According to ωB97M-V//r²SCAN+rVV10 with a CCSD(T) cluster correction, the reaction SiHSiH3(g) + H* → SiH2(SiH3)* (insertion in a surface bond) at a surface Ge atom on Ge(001)-2x1:H (surface cell area 2.56 nm²) (remark: not checked against measurements; a structure isn't fully relaxed) has an E_rxn (product vs. separated reactants) of -3.01 eV.
According to rev-vdW-DF2, the reaction cyclo[CH2CH2CH2CH2CH2CH2]* → cyclo[CH2CH2CH2CH2CH2CH]* + H* on Si-terminated tetragonal WSi2(112) (remark: this method missed its lab check) has an activation energy from the adsorbed reactant of 1.30 eV and a transition-state energy relative to the gas-phase reactant of 0.84 eV.
At the scalar-relativistic MP2 level, a pair of neutral Ne and Bi atoms in vacuum (vs. Ecm, classical scattering on the repulsive part of V(r), lowest state found) (remark: not checked against measurements) shows a momentum-transfer cross section at 100 eV of 3.81 Å², a momentum-transfer cross section at 300 eV of 2.32 Å², a momentum-transfer cross section at 1000 eV of 1.18 Å² and a momentum-transfer cross section at 3000 eV of 0.579 Å².
According to LAK on r²SCAN geometries, an In atom (neighbours O at 2.04, 2.12, 2.16, 2.19 and 2.20 Å; nearest metal Zn at 3.03 Å; 3.57 Å from the defect) at an O vacancy holding two H (charge +1; as two H on metals; the missing O was bonded to 2 In and 2 Zn; nearest metals Zn at 1.9 Å, In at 2.1 Å, In at 2.3 Å, Zn at 3.0 Å and Zn at 3.4 Å) in amorphous In-Zn mixed oxide with a molar In-to-Zn ratio of 1:2 (remark: a learned potential made the glass; this form is never the stable one in HSE06) has a s-projected atomic spin population (PAW sphere) of -0.002 electrons, a p component of the local spin magnetization in the PAW sphere of -0.002 electrons and an on-site d spin population (PAW sphere) of 0.001 electrons.
According to PBE0-D3(BJ)//ωB97X-D3(BJ), the gas-phase dissociative ionization e⁻ + AlH(OMe) → Al(OMe)⁺ + H + 2 e⁻ (remark: not checked against measurements) has a thermochemical onset at 0 K of 10.15 eV.
At the ωB97M-V/SMD//B3LYP-D4 with 12 explicit outer waters level, the aqueous half-reaction [CoCl(H2O)5]²⁺ + e⁻ ⇌ [CoCl(H2O)5]⁺ (remark: the method's mean absolute error on like measurements is 0.19 V) shows an E°_red (vs. SHE) of 1.88 V.
According to r2SCAN meta-GGA, an O atom (bonded to 3 In at 2.09 to 2.21 Å) in reduced-density amorphous InGaZnO4 (ρ = 5.24 g cm⁻³) (quenched, defect-free, sample ID 3) (remark: such values missed their lab check; a learned potential made the glass) has a ¹⁷O NMR quadrupolar coupling parameter C_Q of 5.79 MHz and a quadrupole asymmetry parameter η of 0.18.
At the rev-vdW-DF2 level, WH2 adsorbed on the W(110) surface shows a shortest tungsten-tungsten bond from adsorbate to surface of 2.48 angstrom, a d_min(H–W), adsorbate H to surface W of 1.89 angstrom and a W-H bond length of the adsorbed species of 1.89 angstrom.